crystal & space group & method & result \\
\hline
C$_{12}$H$_{36}$GaI$_{3}$O$_{6}$S$_{6}$ & R$\bar{3}$ & r2SCAN+rVV10 & first-neighbor distance r(H–C) 1.09 angstrom; first-neighbor distance r(O–S) 1.55 angstrom; first-neighbor distance r(Ga–O) 1.98 angstrom; first-neighbor distance r(H–I) 2.81 angstrom \\
RbAg$_{2}$MnBr$_{6}$ (rubidium silver manganese bromide) & P1 & r2SCAN+U+rVV10 & mean atoms-in-molecules (AIM) basin volume for Rb 28.6 Å^3; mean atoms-in-molecules (AIM) basin volume for Ag 19.5 Å^3; mean atoms-in-molecules (AIM) basin volume for Mn 14.3 Å^3; mean atoms-in-molecules (AIM) basin volume for Br 35.7 Å^3 \\
GdVB$_{4}$ (gadolinium vanadium boride) & Pbam & r2SCAN & average Bader charge of Gd 1.59 e; average Bader charge of V 1.14 e; average Bader charge of B -0.68 e \\
intermetallic Ca$_{2}$Ni$_{3}$Ga$_{2}$ & C2/m & r2SCAN & resistivity–mean free path product along the worst axis 41.2 ×10⁻¹⁶ Ω m² \\
andrémeyerite (Fe$_{2}$BaSi$_{2}$O$_{7}$) & - & r2SCAN+U & effective DOS N$_{v}$ (T = 300 K) 5.5e+20 cm^-3; energy separation to the next valence band of the same spin 0.00 eV; energy spacing ΔE between the α- and β-spin valence-band tops 0.07 eV \\
AgMgNiCl6 & C2/c & r2SCAN+U & average Bader charge of Ag 0.88 e; average Bader charge of Mg 1.74 e; average Bader charge of Ni 1.18 e; average Bader charge of Cl -0.63 e \\
BaCrWO$_{6}$ (barium chromium tungsten oxide) & C2 & r2SCAN+U & E$_{form}$ -2.49 eV/atom \\
K$_{2}$CuPt$_{2}$O$_{6}$ (potassium copper platinum oxide) & C2/m & r2SCAN+U & μ_Cu 0.71 μB \\